Calculated properties

Formula	Symmetry	System	Functional	Shortest Pd···Pd pair distance d_min [Å]
orthorhombic Sr8Cu7Pd	Pmm2	middle pair	r2SCAN	4.302
La6Sc3Pd2Ir10Sb9	P2	far pair	r2SCAN	6.419